DFT results

Task: estimate the PBE result for ordered Si0.5Ge0.5 [I-4m2, #119] (in the SiSn lattice).
Answer: density of states within about 0.2 eV of the Fermi energy 0.487 states/eV per atom